Calculated properties

- Cl in place of one Al atom in the top plane of the Al/Rh-terminated RhAl(110) surface, Cl relaxes off the site: r2SCAN+rVV10 on rescaled rev-vdW-DF2 geometries (remark: the same calculation in rev-vdW-DF2 missed its lab check on pure metals) substitution energy ΔE_sub (Cl source: HCl gas minus 0.5 H₂, Al sink: solid Al) 1.44 eV, segregation energy relative to the equivalent site 4.3 Å below the surface (negative if this site is favored) -5.20 eV
- Si-terminated tetragonal MoSi₂(112) with one Mo atom 5.0 Å below the surface replaced by Al: rev-vdW-DF2 (remark: this method missed its lab check on pure metals) E_sub (Al replacing Mo, solid Al and Mo as references) 2.80 eV
- O in place of one Ti atom 2.2 Å below the TiN(100) surface, O relaxes off the site: r2SCAN+rVV10 on rescaled rev-vdW-DF2 geometries (remark: the same calculation in rev-vdW-DF2 missed its lab check on pure metals; run without spin, though it may be magnetic) substitution energy of O for Ti (O referenced to gas-phase H₂O minus H₂, Ti to solid Ti) 5.18 eV
- CoSi₂(111) slab with one Sb atom substituted at the Co site 3.8 Å below its Si-terminated surface: rev-vdW-DF2 (remark: this method missed its lab check on pure metals; the thin clean slab is slightly more stable with its upper planes slid; metastable, as a structure with a displaced host atom lies lower) formation energy of substitutional Sb on the Co site relative to SbH₃(g) − 3/2 H₂(g) and ferromagnetic Co(s) 2.25 eV
- Ge_Ru defect 2.1 Å beneath the Al/Ru-terminated (110) surface of RuAl: RPBE on rescaled rev-vdW-DF2 geometries (remark: the same calculation in rev-vdW-DF2 missed its lab check on pure metals) E_sub (Ge replacing Ru, solid Ge and Ru as references) 0.58 eV, segregation energy relative to the equivalent site 4.2 Å below the surface (negative if this site is favored) -0.46 eV
- Si-terminated C54-TiSi₂(111) surface with one Si atom at 4.4 Å depth replaced by Nb, axes a < b < c: BEEF-vdW on rescaled rev-vdW-DF2 geometries (remark: the same calculation in rev-vdW-DF2 missed its lab check on pure metals; the clean surface is partly reconstructed) E_sub (Nb replacing Si, solid Nb and Si as references) 1.47 eV
- I in place of one N atom in the top plane of the N-terminated ε-TaN(10-11) surface, I relaxes off the site: BEEF-vdW on rescaled rev-vdW-DF2 geometries (remark: the same calculation in rev-vdW-DF2 missed its lab check on pure metals; metastable, as the impurity lies lower away from the site) substitution energy (I taken from gaseous HI minus ½ H2, N returned to gaseous NH3 minus 3/2 H2) -0.35 eV, segregation energy relative to the equivalent site 4.8 Å below the surface (negative if this site is favored) -10.87 eV
- Sb_Si defect 0.6 Å beneath the Co/Si-terminated (100) surface of CoSi, Sb relaxes off the site: rev-vdW-DF2 (remark: this method missed its lab check on pure metals; the clean slab may be magnetic) substitutional incorporation energy (Sb source: gaseous SbH₃ minus 3/2 H₂, Si sink: crystalline Si) -0.77 eV
- W_Ni in NiSi(111) (Ni/Si-terminated, site depth 1.7 Å), axes b < a < c: rev-vdW-DF2 (remark: this method missed its lab check on pure metals) W-on-Ni substitutional formation energy E_form with chemical potentials from the elemental solids (Ni ferromagnetic) 1.83 eV, segregation energy relative to the equivalent site 4.0 Å below the surface (negative if this site is favored) -0.07 eV
- C in place of one Ir atom in the top plane of the stepped Ir(211) surface, C relaxes off the site: rev-vdW-DF2 (remark: this method missed its lab check on pure metals) substitutional defect formation energy (μ_C from gaseous CH₄ minus 2 H₂, μ_Ir from bulk solid Ir) 1.73 eV, segregation energy relative to the equivalent site 4.6 Å below the surface (negative if this site is favored) -2.57 eV
- Pt in place of one Mo atom 1.5 Å below the Si-terminated Mo3Si(110) surface, Pt relaxes off the site: rev-vdW-DF2 (remark: this method missed its lab check on pure metals) E_sub (Pt replacing Mo, solid Pt and Mo as references) 0.26 eV, segregation energy relative to the equivalent site 4.1 Å below the surface (negative if this site is favored) -0.83 eV
- Sb_Al in CoAl(110) (Al/Co-terminated, site depth 2.1 Å): rev-vdW-DF2 (remark: this method missed its lab check on pure metals) substitutional incorporation energy (Sb source: gaseous SbH₃ minus 3/2 H₂, Al sink: crystalline Al) 0.25 eV, segregation energy relative to the equivalent site 4.1 Å below the surface (negative if this site is favored) -0.42 eV
- Cl_Sc defect 0.2 Å beneath the Al/Sc-terminated (111) surface of Al₃Sc, Cl relaxes off the site: BEEF-vdW on rescaled rev-vdW-DF2 geometries (remark: the same calculation in rev-vdW-DF2 missed its lab check on pure metals) substitution energy ΔE_sub (Cl source: HCl gas minus 0.5 H₂, Sc sink: solid Sc) 0.82 eV, segregation energy relative to the equivalent site 4.9 Å below the surface (negative if this site is favored) -3.62 eV
- N in place of one Mo atom 4.6 Å below the Mo(100) surface, N relaxes off the site: rev-vdW-DF2 (remark: this method missed its lab check on pure metals) substitutional incorporation energy (N source: gaseous NH₃ minus 3/2 H₂, Mo sink: crystalline Mo) 2.24 eV
- B substituting for one Nb atom in the first layer of the Nb(110) surface, B relaxes off the site: BEEF-vdW on rescaled rev-vdW-DF2 geometries (remark: the same calculation in rev-vdW-DF2 missed its lab check on pure metals) substitutional incorporation energy (B source: gaseous BH₃ minus 3/2 H₂, Nb sink: crystalline Nb) -0.36 eV, segregation energy relative to the equivalent site 4.6 Å below the surface (negative if this site is favored) -0.80 eV
- S_Si defect in the topmost plane of the Si-terminated (101̄2) surface of TaSi₂, S relaxes off the site: RPBE on rescaled rev-vdW-DF2 geometries (remark: the same calculation in rev-vdW-DF2 missed its lab check on pure metals) substitution energy of S for Si (S referenced to gas-phase H₂S minus H₂, Si to solid Si) -0.52 eV, segregation energy relative to the equivalent site 4.2 Å below the surface (negative if this site is favored) -1.76 eV
- Si_Ru in Ru(101̄0) (site depth 3.0 Å): rev-vdW-DF2 (remark: this method missed its lab check on pure metals) E_sub (Si replacing Ru, solid Si and Ru as references) -0.19 eV, segregation energy relative to the equivalent site 4.6 Å below the surface (negative if this site is favored) 0.10 eV
- Ag_Al defect 2.7 Å beneath the Al-terminated (110) surface of γ-TiAl, indices of the four-atom cell: RPBE on rescaled rev-vdW-DF2 geometries (remark: the same calculation in rev-vdW-DF2 missed its lab check on pure metals) E_sub (Ag replacing Al, solid Ag and Al as references) 0.88 eV, segregation energy relative to the equivalent site 5.5 Å below the surface (negative if this site is favored) -0.08 eV
- Sb_Rh in Rh(110) (site depth 5.2 Å): r2SCAN+rVV10 on rescaled rev-vdW-DF2 geometries (remark: the same calculation in rev-vdW-DF2 missed its lab check on pure metals) substitutional incorporation energy (Sb source: gaseous SbH₃ minus 3/2 H₂, Rh sink: crystalline Rh) -1.88 eV
- B_Si defect in the topmost plane of the Si-terminated (011) surface of PtSi, axes b < a < c: r2SCAN+rVV10 on rescaled rev-vdW-DF2 geometries (remark: the same calculation in rev-vdW-DF2 missed its lab check on pure metals) substitutional incorporation energy (B source: gaseous BH₃ minus 3/2 H₂, Si sink: crystalline Si) 0.14 eV, segregation energy relative to the equivalent site 5.1 Å below the surface (negative if this site is favored) -0.26 eV
- Mo-substituted tetragonal WSi₂(112) (Si-terminated, one Si → Mo, site depth 0.5 Å): rev-vdW-DF2 (remark: this method missed its lab check on pure metals) E_sub (Mo replacing Si, solid Mo and Si as references) 1.46 eV, segregation energy relative to the equivalent site 4.4 Å below the surface (negative if this site is favored) -0.59 eV
- Al_Ru defect 2.2 Å beneath the CsCl-type RuSi(110) surface with mixed Ru/Si termination: rev-vdW-DF2 (remark: this method missed its lab check on pure metals) E_sub (Al replacing Ru, solid Al and Ru as references) 1.52 eV, segregation energy relative to the equivalent site 4.2 Å below the surface (negative if this site is favored) -0.76 eV
- Br in place of one Si atom in the top plane of the Si-terminated MnP-type RhSi(011) surface, axes b < a < c: rev-vdW-DF2 (remark: this method missed its lab check on pure metals) substitution energy ΔE_sub (Br source: HBr gas minus 0.5 H₂, Si sink: solid Si) 0.25 eV
- O in place of one W atom 2.2 Å below the W(110) surface, O relaxes off the site: BEEF-vdW on rescaled rev-vdW-DF2 geometries (remark: the same calculation in rev-vdW-DF2 missed its lab check on pure metals) substitution energy of O for W (O referenced to gas-phase H₂O minus H₂, W to solid W) 3.38 eV, segregation energy relative to the equivalent site 4.4 Å below the surface (negative if this site is favored) -0.10 eV